First-principles data

| crystal | symmetry | theory | electron effective mass [m_e] |
|---|---|---|---|
| TlMnCrCl6 | P312 | r²SCAN+U+rVV10 | 2.50 |
| LiMnCrF6 | P-31c | r²SCAN+U | 21.00 |
| TlNiP3O9 | R3 | r²SCAN+U | 11.00 |
| monoclinic AgO₇P₂V | P2₁/c | r²SCAN+U | 34.00 |